Calculated properties

HSE06 ΔSCF on r2SCAN+rVV10 geometries gives a C atom (in a molecule with no bond to the surface; bonded to 3 F and C) of intact adsorbed CF3COOH on Si(100)-(2×1):H,OH with one of each on every dimer and all OH along the same edge of the row (adsorbed at a surface density of 0.85 × 10¹⁴ per cm²) (remark: the surface is metastable, as it has a lower form; at best metastable, as a reacted form is lower; less sure, as electrons probably drifted into a level that the hole pulls down) a C 1s BE (vs. E_vac of the adsorbate-free surface, one-point calibration to experiment) of 297.78 eV.

HSE gives the Sr–La complex (SrHf–LaZr) in ordered Hf₀.₅Zr₀.₅O₂ [Pc, No. 7] (polar orthorhombic phase, Hf and Zr in alternate (001) planes, charge 0, spin 1/2, about C1 symmetry, nucleus: O with 1 Zr at 2.03 Å, 1 Hf at 2.07 Å, 1 O at 2.26 Å and 1 La at 2.59 Å, 2.26 Å from the atom with the most spin) (remark: the defect's images may have set the spin's place) an isotropic ¹⁷O HFCC of -49.0 MHz, an electron–nuclear dipolar coupling constant T for ¹⁷O (A∥ = A_iso + 2T) of -69.2 MHz, a ¹⁷O quadrupolar coupling constant CQ of -7.25 MHz, an asymmetry parameter η of 0.44, a local spin population from Voronoi analysis of 0.431 electrons and a site-projected net spin of s character (PAW sphere) of 0.009 electrons.

scalar-relativistic ωB97M-V gives a neutral Lu atom interacting with a neutral Hg atom in vacuum (zero of energy at infinitely separated atoms, lowest electronic state obtained) (remark: not checked against measurements) a pair interaction energy at an interatomic distance of 1.6 Å of 25.31 eV, a pair interaction energy at an interatomic distance of 1.8 Å of 11.81 eV, a pair interaction energy at an interatomic distance of 2 Å of 5.430 eV, a pair interaction energy at an interatomic distance of 2.2 Å of 2.313 eV, a pair interaction energy at an interatomic distance of 2.4 Å of 0.799 eV and a pair interaction energy at an interatomic distance of 2.6 Å of 0.105 eV.

HSE06-D3(BJ) gives the band of the antisymmetric deformation of CH3 bonded to Si (6 modes per cell) at the reacting site after the step O-H* + SiMe3(NMe2) → O-SiMe3* + HNMe2 on Q³ α-cristobalite SiO₂(101) surface (4.9 SiOH nm⁻²) (cell area 1.6 nm²) (remark: not checked against measurements; the product may have lower forms) an absolute IR intensity A per cell (E-field perpendicular to the surface) of 8.0 km/mol.

a mean-field microkinetic model on rev-vdW-DF2 (worse than guessing on published processes) gives thermal ALD of NiSi on Ni/Si-terminated NiSi(010) (axes b < a < c) from Ni(CH2CHCH2)Cp, then SiHCl3, then H2 (doses: 10 Pa for 2 s then 100 Pa for 10 s then 100 Pa for 10 s, with 5 s purges) (remark: this model missed its lab check; growth from the precursor alone may be false; the precursor already loosens a ligand as it lands; the model has no sink for the precursor's carbon, so any that stays limits growth; some by-products' volatility is assumed; saturation is unsure, as dense layers rebuild the surface; unlimited, CVD-like growth from an endless supply of gas, off the film's composition, with solid C favoured) a net Ni gain per ALD cycle at a substrate temperature of 400 °C of 53 atoms/nm² and a net Si gain per ALD cycle at a substrate temperature of 400 °C of 1.9 atoms/nm².

r2SCAN ΔSCF on r2SCAN+rVV10 geometries predicts that a W atom (bonded to 6 F, and to O of the surface) of intact adsorbed WF6 on HfO₂ (amorphous, 6.7 surface F per nm²) (adsorbed at a surface density of 0.84 × 10¹⁴ per cm²) (remark: not checked against measurements; one small patch, and a learned potential made the glass; the surface is metastable, as it has a lower form; a bond of the surface opens; less sure, as electrons probably drifted into a level that the hole pulls down; less sure for a transition metal in a compound) has a W 4f7/2 BE shift from W with 6 bonded F neighbors in WF₆ vapor of -3.03 eV and a W 4f7/2 BE shift due to final-state effects, referenced to W with 6 bonded F neighbors in WF₆ vapor of -1.93 eV.

r2SCAN+rVV10//rev-vdW-DF2 gives the elementary step Al(CH₃)₃* → Al(CH₃)₂* + CH₃* over the Al/Rh termination of RhAl(110) after deposition of 15.8 Al atoms per nm² (surface cell area 1.01 nm²) (remark: the same calculation in rev-vdW-DF2 missed its lab check on clean surfaces' barriers; the surface itself rearranges; the clean surface's value is doubtful) a coverage-induced shift of the transition-state energy from its clean-surface value, both relative to the gas phase of 0.64 eV.

r2SCAN + Kubo-Greenwood on PBEsol geometries predicts that a-Ti₅₄W₃₆N₁₀ (prepared by melt quenching, static atoms) (remark: this method missed its lab check on glasses; a learned potential made the glass) has a residual electrical resistivity of 157 μΩ cm.